Calculated properties

gas-phase dissociation InMe2(SiH3)⁺ → InMe(SiH3)⁺ + CH3 / ωB97M-V//ωB97X-D3(BJ) (remark: not checked against measurements) / dissociation energy at 0 K: 0.60 eV
the gas-phase dissociation HfH(vinyl)3⁺ (rearranged) → HfH(vinyl)2 + C2H3⁺ / ωB97M-V//ωB97X-D3(BJ) (remark: not checked against measurements) / dissociation energy at 0 K: 5.71 eV
SiH2(OSiH3)⁺ → SiH2⁺ + SiH3O (gas phase) / ωB97M-V//ωB97X-D3(BJ) (remark: not checked against measurements) / dissociation energy at 0 K: 6.42 eV
loss of Cl⁻ from gaseous RuCl2(CO)2⁻ to give RuCl(CO)2 / ωB97M-V//ωB97X-D3(BJ) (remark: not checked against measurements) / dissociation energy at 0 K: 2.47 eV
loss of F⁻ from gaseous GaF2(NH2)⁻ to give GaF(NH2) / ωB97M-V//ωB97X-D3(BJ) (remark: not checked against measurements) / dissociation energy at 0 K: 3.00 eV
gas-phase dissociation Ir(EtCp)(cod)⁻ → Ir(EtCp)⁻ + cod, cod: 1,5-cyclooctadiene / ωB97M-V//ωB97X-D3(BJ) (remark: not checked against measurements; the ion is at best metastable) / dissociation energy at 0 K: 3.34 eV
gas-phase dissociation CH2SiH3⁺ (rearranged) → SiH3⁺ + CH2, parent molecule: silylmethyl radical / ωB97M-V//ωB97X-D3(BJ) (remark: not checked against measurements) / dissociation energy at 0 K: 5.33 eV
gas-phase dissociation of the loosely bound W(CO)5(OH2)⁻ complex into W(CO)5⁻ and H2O / ωB97M-V//ωB97X-D3(BJ) (remark: not checked against measurements) / dissociation energy at 0 K: 0.27 eV
SiH3(NSi2H6)⁻(g) → SiH2(NSi2H6)⁻(g) + H(g) / ωB97M-V//ωB97X-D3(BJ) (remark: not checked against measurements; the ion is at best metastable) / dissociation energy at 0 K: 1.36 eV
the gas-phase dissociation TaBr2⁻ → TaBr⁻ + Br / ωB97M-V//ωB97X-D3(BJ) (remark: not checked against measurements; includes a large, rough spin-orbit shift; a ground state's spin is unsure) / dissociation energy at 0 K: 4.80 eV
gas-phase dissociation AlCl2(SMe)⁺ → AlCl2⁺ + SMe / ωB97M-V//ωB97X-D3(BJ) (remark: not checked against measurements) / dissociation energy at 0 K: 2.24 eV
gas-phase dissociation SnMe2⁺ → SnMe + CH3⁺ / ωB97M-V//ωB97X-D3(BJ) (remark: not checked against measurements) / dissociation energy at 0 K: 4.44 eV
loss of H⁻ from gaseous RuH4⁻ to give RuH3 / ωB97M-V//ωB97X-D3(BJ) (remark: not checked against measurements) / dissociation energy at 0 K: 2.96 eV
the gas-phase dissociation MoOBr4⁻ → MoOBr3 + Br⁻ / ωB97M-V//ωB97X-D3(BJ) (remark: not checked against measurements) / dissociation energy at 0 K: 2.57 eV
formation of the F⁺ fragment ion from gaseous C6F12O⁺ by neutral loss of CF3CFC(O)CF(CF3)2, parent molecule: perfluoro(2-methyl-3-pentanone) / ωB97M-V//ωB97X-D3(BJ) (remark: not checked against measurements) / dissociation energy at 0 K: 10.90 eV
gas-phase dissociation GaBr3(OMe2)⁻ (in loosely held pieces) → GaBr2(OMe2) + Br⁻ / ωB97M-V//ωB97X-D3(BJ) (remark: not checked against measurements) / dissociation energy at 0 K: 1.77 eV
gas-phase dissociation NbF5(PH3)⁺ (in loosely held pieces) → NbF5⁺ + PH3 / ωB97M-V//ωB97X-D3(BJ) (remark: not checked against measurements; DFT may falsely share the charge between the ion's pieces) / dissociation energy at 0 K: 3.96 eV
gas-phase dissociation ZnMe(vinyl)⁺ → ZnMe⁺ + C2H3 / ωB97M-V//ωB97X-D3(BJ) (remark: not checked against measurements) / dissociation energy at 0 K: 1.80 eV
the gas-phase dissociation Al(NCO)⁻ → Al + NCO⁻ / ωB97M-V//ωB97X-D3(BJ) (remark: not checked against measurements; more diffuse functions might bind the anion more) / dissociation energy at 0 K: 1.96 eV
HfCl3(OAc)⁻(g) → HfCl2(OAc)⁻(g) + Cl(g) / ωB97M-V//ωB97X-D3(BJ) (remark: not checked against measurements) / dissociation energy at 0 K: 5.00 eV
the gas-phase dissociation RhCp(OH2)⁺ → RhCp + H2O⁺ / ωB97M-V//ωB97X-D3(BJ) (remark: not checked against measurements) / dissociation energy at 0 K: 7.17 eV
WF4⁻(g) → WF3⁻(g) + F(g) / ωB97M-V//ωB97X-D3(BJ) (remark: not checked against measurements) / dissociation energy at 0 K: 6.29 eV
TeF4⁻(g) → TeF3⁻(g) + F(g) / ωB97M-V//ωB97X-D3(BJ) (remark: not checked against measurements) / dissociation energy at 0 K: 3.37 eV
the gas-phase dissociation SnMe(OMe)3⁻ → Sn(OMe)3⁻ + CH3 / ωB97M-V//ωB97X-D3(BJ) (remark: not checked against measurements) / dissociation energy at 0 K: 0.36 eV
gas-phase cleavage of the In⁺–Br bond in InBr⁺ to give In⁺ and Br / ωB97M-V//ωB97X-D3(BJ) (remark: not checked against measurements) / dissociation energy at 0 K: 0.33 eV
OH⁺ formation by elimination of neutral TaCl from gas-phase TaCl(OH)⁺ / ωB97M-V//ωB97X-D3(BJ) (remark: not checked against measurements; includes a large, rough spin-orbit shift; a ground state's spin is unsure) / dissociation energy at 0 K: 11.19 eV
the gas-phase dissociation AsH2(NEtMe)⁺ → AsH2⁺ + NEtMe / ωB97M-V//ωB97X-D3(BJ) (remark: not checked against measurements; the ion is at best metastable) / dissociation energy at 0 K: 3.86 eV
gas-phase reaction AlCl2(NiPr2)⁻ → AlCl2⁻ + NiPr2 / ωB97M-V//ωB97X-D3(BJ) (remark: not checked against measurements) / dissociation energy at 0 K: 2.16 eV
gas-phase fragmentation of precursor ion [Se(SH)]⁻ to product ion [SH]⁻ by neutral loss of Se / ωB97M-V//ωB97X-D3(BJ) (remark: not checked against measurements) / dissociation energy at 0 K: 2.34 eV
the gas-phase dissociation CoCl(CO)2⁻ → Co(CO)2⁻ + Cl / ωB97M-V//ωB97X-D3(BJ) (remark: not checked against measurements; unsure, as CCSD(T) disagrees; spin-contaminated; a ground state's spin is unsure) / dissociation energy at 0 K: 4.81 eV
formation of the I⁺ fragment ion from gaseous SbH2I⁺ by neutral loss of SbH2 / ωB97M-V//ωB97X-D3(BJ) (remark: not checked against measurements) / dissociation energy at 0 K: 3.22 eV
gas-phase dissociation B(vinyl)⁺ → B⁺ + C2H3 / ωB97M-V//ωB97X-D3(BJ) (remark: not checked against measurements) / dissociation energy at 0 K: 4.06 eV